Computed values

reaction AlH2(acac)* → AlH(acac)* + H* on Al-terminated Ni2Al3(10-11), acac: acetylacetonate / rev-vdW-DF2 / Al-H bond length in the transition state (breaking bond): 3.39 Å / absolute value of the transition-state imaginary frequency, frozen slab: 303 cm-1 / net Bader charge of the adsorbate at the transition state: -2.37 e / zero-point energy correction to the forward activation energy: -0.05 eV